Simulation summary

monoclinic Ba$_{7}$CuFe$_{6}$F$_{34}$ [C2/m] by r2SCAN+U => principal EFG component V$_{zz}$ at the Cu site 22.8 ×10²¹ V/m², EFG asymmetry (Cu) 0.03, modulus of the copper nuclear quadrupole coupling e²Qq/h 121 MHz, highest Cu NQR frequency 60.6 MHz
orthorhombic Ca$_{2}$Au$_{3}$Al$_{2}$ [Cmcm] by r2SCAN => principal EFG component V$_{zz}$ at the Al site 1.22 ×10²¹ V/m², EFG asymmetry (Al) 0.40, modulus of the aluminum nuclear quadrupole coupling e²Qq/h 4.32 MHz, highest Al NQR frequency 1.26 MHz
monoclinic Tl$_{2}$Cu$_{2}$CrSe$_{4}$ [C2/m] by r2SCAN => principal EFG component V$_{zz}$ at the Tl site -3.99 ×10²¹ V/m², EFG asymmetry (Tl) 0.72, principal EFG component V$_{zz}$ at the Cu site -2.91 ×10²¹ V/m², EFG asymmetry (Cu) 0.59, modulus of the copper nuclear quadrupole coupling e²Qq/h 15.5 MHz, highest Cu NQR frequency 8.17 MHz
monoclinic KLiPuO$_{3}$ [P2$_{1}$/m] by r2SCAN+U => principal EFG component V$_{zz}$ at the K site -1.99 ×10²¹ V/m², EFG asymmetry (K) 0.06, modulus of the potassium nuclear quadrupole coupling e²Qq/h 2.90 MHz, highest K NQR frequency 1.45 MHz, principal EFG component V$_{zz}$ at the Li site 0.107 ×10²¹ V/m², EFG asymmetry (Li) 0.60